{"formula": "gaseous Si(NC4H8)", "case": "name: (pyrrolidino)silicon", "xc": "ωB97M-V without VV10//ωB97X-D3(BJ)", "dipole moment [D]": 2.48}
{"formula": "amorphous mixed oxide of indium, gallium and zinc in the atomic proportions 3:1:2", "case": "O atom (bonded to 1 In and 2 Ga; 3.11 Å from the defect) at an O vacancy holding one H (charge +1; as H on metal; the missing O was bonded to 1 In, 1 Ga and 2 Zn; nearest metals Zn at 2.0 Å, Zn at 2.0 Å, In at 2.5 Å, Ga at 2.9 Å and Ga at 3.2 Å)", "xc": "LAK on r2SCAN geometries", "remark": "such values missed their lab check; a learned potential made the glass", "quadrupole coupling C_Q of ¹⁷O [MHz]": 4.99}
{"formula": "the reactant complex of the gas-phase ligand exchange Ru(C2H5)Cp(CO)2 + AlH(CH3)2 → RuHCp(CO)2 + Al(C2H5)(CH3)2", "case": "singlet", "xc": "r2SCAN-D4//ωB97X-D3(BJ)", "remark": "not checked against measurements", "enthalpy at 298 K relative to the separated reactants [kJ/mol]": -12.7}
{"formula": "Mo(CO)2(NO)(ads) → Mo(CO)2(ads) + NO(ads) on Mo(110)", "xc": "RPBE//rev-vdW-DF2", "remark": "this method puts whole depositions too far uphill", "reaction energy (each species adsorbed separately) [eV]": 0.01}
{"formula": "InGaZnO4 (amorphous)", "case": "In atom (bonded to 5 O; 3.99 Å from the defect) at an O vacancy (charge +2; the missing O was bonded to 2 In, 1 Ga and 1 Zn; nearest metals In at 2.3 Å, Zn at 2.4 Å, In at 2.5 Å, Ga at 2.8 Å and Zn at 3.3 Å)", "xc": "DFT (r2SCAN)", "remark": "not checked against measurements; a learned potential made the glass; without the cell's charged background, about 0.2 eV higher per unit of positive charge; with the core hole its sign may differ", "initial-state In 1s binding-energy shift (relative to its element's mean in the defect-free film) [eV]": -0.33, "initial-state In 1s binding-energy shift (relative to the same atom without the defect) [eV]": -0.15}
{"formula": "Cu", "sg": "Fm-3m, #225", "case": "kink in the B step (close-packed, with a triangular microfacet) on the (111) surface, non-reconstructed (13 15 7) vicinal model, 8.8 Å between kinks, 7.3 Å terraces", "xc": "LDA on rescaled PBEsol geometries", "remark": "the same calculation in r2SCAN+rVV10 missed its lab check; not converged with the slab's thickness or the k-mesh", "kink formation energy [meV]": 162, "mean distance between thermal kinks (estimated at 25 °C for independent kinks) [nm]": 68, "mean distance between thermal kinks (estimated at 200 °C for independent kinks) [nm]": 6.9, "mean distance between thermal kinks (estimated at 400 °C for independent kinks) [nm]": 2.3}
{"formula": "silanol-terminated SiO2 (α-cristobalite, (101) face) with 4.9 single ≡Si–OH sites per nm²", "case": "C atom (in a molecule with no bond to the surface; bonded to H, 2 C and Ru; one of 10 alike) of intact adsorbed RuCp2, adsorbed at a surface density of 0.61 × 10¹⁴ per cm²", "xc": "PBEsol ΔSCF on r2SCAN+rVV10 geometries", "remark": "not checked against measurements", "core-level C 1s binding-energy shift (relative to C bonded to H, 2 C and Ru in gaseous RuCp2) [eV]": 0.11}
{"formula": "a-InGaO (In:Ga = 1:5)", "case": "Ga atom (neighbours O at 1.86, 1.89 and 1.89 Å; nearest metal Ga at 2.80 Å; 1.6 Å from the defect) with the most spin in its sphere at an O vacancy (charge +1; the missing O was bonded to 3 Ga; nearest metals Ga at 1.6 Å, Ga at 1.8 Å, Ga at 2.1 Å, Ga at 3.2 Å and Ga at 3.9 Å)", "xc": "LAK on r2SCAN geometries", "remark": "not checked against measurements; a learned potential made the glass; the isotropic part lacks core polarization; this form is never the stable one in HSE06", "isotropic ⁶⁹Ga hyperfine coupling [MHz]": 1591, "principal ⁶⁹Ga hyperfine value (smallest in size) [MHz]": 1522, "principal ⁶⁹Ga hyperfine value (middle in size) [MHz]": 1525, "principal ⁶⁹Ga hyperfine value (largest in size) [MHz]": 1728}
{"formula": "Ti at the Σ5 (210)[001] symmetric tilt grain boundary of Ir (fcc)", "case": "solute coverage 1.21 atoms/nm²", "xc": "DFT (r2SCAN)", "remark": "this method missed its lab check", "segregation energy from its most stable site in bulk Ir (negative if bound) (most stable site) [eV]": -0.12}
{"formula": "amorphous mixed oxide of indium, gallium and zinc in the atomic proportions 1:3:6", "case": "Ga atom (neighbours O at 1.85, 1.88, 1.92, 1.98 and 2.04 Å; nearest metal Zn at 2.78 Å; 4.06 Å from the defect) at an O vacancy (charge +1; the missing O was bonded to 2 Ga and 1 Zn; nearest metals Ga at 1.7 Å, Ga at 1.8 Å, Zn at 2.6 Å, Zn at 3.2 Å and Ga at 3.3 Å)", "xc": "HSE06 on r2SCAN geometries", "remark": "a learned potential made the glass; this form is never the stable one in HSE06", "net s spin on the atom (in its PAW sphere) [electrons]": -0.001, "net p spin on the atom (in its PAW sphere) [electrons]": -0.001, "net d spin on the atom (in its PAW sphere) [electrons]": 0.000}
{"formula": "pristine Ru(0001)", "case": "reaction Hf(OtBu)4 → Hf(OtBu)3* + OtBu* (Hf(OtBu)4 = tetrakis(tert-butoxo)hafnium) at a full inhibitor layer of acetylacetone (enol) (bound by Hacac → C5H7O2* + ½ H2; 2.5 per nm²), less one molecule per cell,, cell footprint 1.57 nm², gas pressure set to 10 Pa", "xc": "transition-state theory on r2SCAN+rVV10", "remark": "not checked against measurements; from a constrained structure, not a true saddle; the product can fall back, so it assumes a further step that takes 1 s; with estimated vibrations", "log10 of the net rate per site in s⁻¹, ignoring competing reactions (150 °C)": -8.6, "log10 of the net rate per site in s⁻¹, ignoring competing reactions (250 °C)": -10.4, "log10 of the net rate per site in s⁻¹, ignoring competing reactions (350 °C)": -11.5}
{"formula": "180° ferroelectric domain wall lying in the (10-10) plane of wurtzite Ga0.630Sc0.370N", "case": "zigzag inversion domain boundary (IDB*), single random configuration of 216 sites", "xc": "HSE06 on r2SCAN+rVV10 geometries", "remark": "not checked against measurements", "wall energy [mJ/m²]": 179, "mean barrier for the wall to move one step, held flat [mJ/m²]": 305}
{"formula": "amorphous mixed oxide of indium, gallium and zinc in the atomic proportions 1:1:2", "case": "O atom (bonded to 2 In, 1 Ga and 1 Zn; 2.77 Å from the defect) at interstitial H (charge -1; as a hydroxyl; nearest metals In at 2.5 Å, In at 2.6 Å, Zn at 2.6 Å, Zn at 2.8 Å and In at 2.9 Å)", "xc": "HSE06 on r2SCAN geometries", "remark": "such values missed their lab check; a learned potential made the glass; metals trap two of the electrons, and in HSE06 such forms are almost never as stable as charge +1; the sign means little, as η is near 1", "quadrupole coupling C_Q of ¹⁷O [MHz]": 2.90}
{"formula": "gas-phase reaction B(OEt)3 + NH3 → B(NH2)(OEt)2 + EtOH", "xc": "r2SCAN-D4//PBE0-D3(BJ)", "remark": "not checked against measurements", "reaction enthalpy at 298 K [kJ/mol]": 38.0}
{"formula": "Si(100)-(2×1):Cl (one Cl on each dimer atom) with 5.1 Cl per nm² replaced by F", "case": "removal of one surface atom as SiF4(g), 1.18 nm² slab cell", "xc": "HSE06//r2SCAN+rVV10", "remark": "not checked against measurements; an upper bound", "removal energy (at the easiest site found, with any ligands taken from the surface) [eV]": 4.17}
{"formula": "initially clean AlN(10-10) with 2.2 nm⁻² of N replaced, each by 3 F", "case": "0.93 nm² slab cell", "xc": "r2SCAN+rVV10", "highest occupied level of the slab's upper half (relative to vacuum) [eV]": -8.20, "lowest unoccupied level of the slab's upper half (relative to vacuum) [eV]": -3.92}